## Bi₂SnO₅ (Pnma)
r2SCAN meta-GGA results
number of 5p electrons per tin atom in filled states: 0.9
centre of gravity of the occupied Sn 5p states with respect to the top of the valence band: -4.51 eV
number of 2p electrons per oxygen atom in filled states: 5.0
centre of gravity of the occupied O 2p states with respect to the top of the valence band: -2.85 eV

## Pt₉Cu₂Ag (P4/mmm)
r2SCAN meta-GGA results
number of 5d electrons per platinum atom in filled states: 9.0
occupied Pt 5d band center relative to the Fermi level: -3.30 eV
number of 3d electrons per copper atom in filled states: 9.7
occupied Cu 3d band center relative to the Fermi level: -2.29 eV
number of 4d electrons per silver atom in filled states: 9.8
occupied Ag 4d band center relative to the Fermi level: -4.54 eV

## ZrPd₁₄Ag (P4/mmm)
r2SCAN meta-GGA results
number of 4d electrons per zirconium atom in filled states: 2.7
occupied Zr 4d band center relative to the Fermi level: -3.20 eV
number of 4d electrons per palladium atom in filled states: 9.3
occupied Pd 4d band center relative to the Fermi level: -2.49 eV
number of 4d electrons per silver atom in filled states: 9.8
occupied Ag 4d band center relative to the Fermi level: -4.29 eV

## LaCo₂Si (Cmcm)
r2SCAN meta-GGA results
number of 5d electrons per lanthanum atom in filled states: 2.4
occupied La 5d band center relative to the Fermi level: -2.47 eV
number of 4f electrons per lanthanum atom in filled states: 0.2
occupied La 4f band center relative to the Fermi level: -1.70 eV
number of 3d electrons per cobalt atom in filled states: 7.9
occupied Co 3d band center relative to the Fermi level: -1.97 eV